Calculated properties

1. ordered CoGa<sub>0.75</sub>Al<sub>0.25</sub> (110) surface (space group No. 123), 8.0 Å film: HSE06 hybrid DFT workfunction 4.8 eV
2. Ti<sub>4</sub>RuAg (110) surface (space group No. 123), 6.4 Å film: GGA-PBEsol workfunction 4.2 eV
3. LaAuAgGe<sub>2</sub> (100) surface (space group No. 119), 8.7 Å film: HSE06 hybrid DFT workfunction 3.7 eV
4. Ca<sub>5</sub>Pd<sub>4</sub>Au (110) surface (space group No. 123), 9.9 Å film: HISS workfunction 3.0 eV
5. Au<sub>2</sub>Cu (010) surface (space group No. 62), 6.0 Å film: r2SCAN meta-GGA workfunction 5.0 eV
6. Ti<sub>2</sub>Ni<sub>2</sub>Zn<sub>3</sub> (10-11) surface (space group No. 166), 10.7 Å film: DFT-LDA workfunction 3.4 eV
7. UWC<sub>2</sub> (010) surface (space group No. 62), 8.0 Å film: HSE06 hybrid DFT workfunction 3.3 eV
8. Ta<sub>2</sub>Mo<sub>3</sub> (101) surface (space group No. 123), 12.5 Å film: HSE06 hybrid DFT workfunction 3.6 eV
9. MgRuO<sub>4</sub>, (001)-oriented film, about 10 Å thick (on the ordered crystal's own axes), with Se for the outermost O: GGA-PBEsol workfunction 5.4 eV
10. TiRhGe, (11-20)-oriented film, about 9 Å thick (on the ordered crystal's own axes), with Ir for the outermost Rh: GGA-PBEsol workfunction 4.7 eV
11. MgYScAl (110) surface (space group No. 216), 7.5 Å film: vdW-DF3-opt2 workfunction 4.0 eV
12. NdNi₂Sb₂ (space group P4/nmm, No. 129), (100) facet, slab thickness = 4.4 Å: PBEsol+SOC workfunction 4.2 eV